formula  symmetry  system  functional  remark  result
NiCoAs  F-43m, No. 216  manganese incorporated on the cobalt sublattice (MnCo), site fraction 1/8  r²SCAN+rVV10  -  density of states within about 0.4 eV of the Fermi energy 0.586 states/eV per atom
Al<sub>5</sub>GaN<sub>5</sub>As  Cm, No. 8  -  TM  -  density of states within about 0.4 eV of the Fermi energy 0.037 states/eV per atom
GaAuMg<sub>2</sub>Sr  I4mm, No. 107  -  HSE06  -  density of states within about 0.4 eV of the Fermi energy 0.510 states/eV per atom
Nb<sub>5</sub>Se<sub>4</sub>  I4/m, No. 87  lutetium incorporated on the niobium sublattice (LuNb) (12-fold site), site fraction 1/15  SG4  -  density of states within about 0.4 eV of the Fermi energy 0.600 states/eV per atom
VNb<sub>3</sub>Ta<sub>4</sub>C<sub>8</sub>  P2/m, No. 10  neutral carbon self-interstitial (C<sub>i</sub>), 32-site supercell  HSE06  -  density of states within about 0.4 eV of the Fermi energy 0.281 states/eV per atom
VCu<sub>2</sub>S<sub>4</sub>  -  chlorine incorporated on the sulfur sublattice (Cl<sub>S</sub>) in a sheet, site fraction 1/16  vdW-DF-cx  -  density of states within about 0.4 eV of the Fermi energy 0.569 states/eV per atom
LaCu2Sb2S2O4  Fmmm  Zn substituting for Cu, 1 in 6  r²SCAN+rVV10  -  density of states within about 0.4 eV of the Fermi energy 0.285 states/eV per atom
L12 Fe3Pt  Pm-3m  Sn substituting for Fe, 1 in 24  HISS  doubtful: the cell isn't fully relaxed  density of states within about 0.4 eV of the Fermi energy 0.307 states/eV per atom; spin polarization near the Fermi level -25.89 %; total magnetization of the cell 75.46 Bohr magnetons; maximum local spin moment 3.412 Bohr magnetons
ZnNi<sub>4</sub>Mg  F-43m, No. 216  neutral interstitial boron (B<sub>i</sub>), 24-site supercell  LDA  -  density of states within about 0.4 eV of the Fermi energy 0.902 states/eV per atom
monoclinic Ca2RhGeSn  C2/m  -  mBEEF  -  density of states within about 0.4 eV of the Fermi energy 0.428 states/eV per atom
Pd<sub>2</sub>S<sub>3</sub>  Pmmn, No. 59  -  rVV10  -  density of states within about 0.4 eV of the Fermi energy 0.196 states/eV per atom
GaAgPd<sub>2</sub>Sc<sub>4</sub>  R-3m, No. 166  neutral silver vacancy defect (VAg), 32-site supercell  LDA  -  density of states within about 0.4 eV of the Fermi energy 0.826 states/eV per atom
MoW<sub>2</sub>Ta<sub>3</sub>  Cmmm, No. 65  -  r²SCAN+SOC  -  density of states within about 0.4 eV of the Fermi energy 0.758 states/eV per atom
Zn<sub>2</sub>CuBa  R-3m, No. 166  neutral copper self-interstitial (Cu<sub>i</sub>), 32-site supercell  HSE06  -  density of states within about 0.4 eV of the Fermi energy 0.471 states/eV per atom
Bi<sub>2</sub>Rb  Fd-3m, No. 227  -  BLYP  doubtful: the k-mesh, or the interpolation on it, may be too coarse  density of states within about 0.4 eV of the Fermi energy 0.318 states/eV per atom
CaMgCu  Pbcm  neutral Ca interstitial, 24-atom cell  r²SCAN  -  density of states within about 0.4 eV of the Fermi energy 0.498 states/eV per atom